Computed values

Task: estimate the DFT-r2SCAN result for SeZr2 (Pnnm) (at 300 K).
Answer: frequency below which heat is carried in 100 nm grains (50%) 88 cm-1 and frequency below which heat is carried in 100 nm grains (90%) 154 cm-1

Task: estimate the r2SCAN+U result for Mn3O8Zn2 (P63mc) (at 600 K).
Answer: frequency below which heat is carried in 100 nm grains (50%) 85 cm-1 and frequency below which heat is carried in 100 nm grains (90%) 280 cm-1

Task: estimate the r2SCAN+rVV10 result for BaBrSb (P21/m) (at 300 K).
Answer: frequency below which heat is carried in 100 nm grains (50%) 61 cm-1 and frequency below which heat is carried in 100 nm grains (90%) 103 cm-1

Q: What does DFT-r2SCAN give for GaO4Ta (C2/m) (at 600 K)?
A: The frequency below which heat is carried in 100 nm grains (50%) is 81 cm-1 and the frequency below which heat is carried in 100 nm grains (90%) is 373 cm-1.

Task: estimate the DFT-r2SCAN result for GdO16V4Y3 (C222) (at 600 K).
Answer: frequency below which heat is carried in 100 nm grains (50%) 74 cm-1 and frequency below which heat is carried in 100 nm grains (90%) 328 cm-1

Q: What does DFT-r2SCAN give for BiGa2S4 (P4/nnc) (at 600 K)?
A: The frequency below which heat is carried in 100 nm grains (50%) is 46 cm-1 and the frequency below which heat is carried in 100 nm grains (90%) is 122 cm-1.

Q: What does DFT-r2SCAN give for As4MgSi2Zn (I-4) (at 300 K)?
A: The frequency below which heat is carried in 100 nm grains (50%) is 66 cm-1 and the frequency below which heat is carried in 100 nm grains (90%) is 153 cm-1.

Q: What does DFT-r2SCAN give for vuagnatite (AlCaHO5Si) (at 600 K)?
A: The frequency below which heat is carried in 100 nm grains (50%) is 105 cm-1 and the frequency below which heat is carried in 100 nm grains (90%) is 303 cm-1.

Q: What does r2SCAN+U give for Y3VO6 (Cmc21) (at 300 K)?
A: The frequency below which heat is carried in 100 nm grains (50%) is 75 cm-1 and the frequency below which heat is carried in 100 nm grains (90%) is 239 cm-1.

Q: What does DFT-r2SCAN give for Ca2OP2Sr2 (I4/mmm) (at 600 K)?
A: The frequency below which heat is carried in 100 nm grains (50%) is 73 cm-1 and the frequency below which heat is carried in 100 nm grains (90%) is 306 cm-1.

Task: estimate the r2SCAN+rVV10 result for CdSb4Sn2Zn (I-4) (at 600 K).
Answer: frequency below which heat is carried in 100 nm grains (50%) 37 cm-1 and frequency below which heat is carried in 100 nm grains (90%) 91 cm-1

Q: What does DFT-r2SCAN give for La4N2S3 (Pnnm) (at 300 K)?
A: The frequency below which heat is carried in 100 nm grains (50%) is 62 cm-1 and the frequency below which heat is carried in 100 nm grains (90%) is 197 cm-1.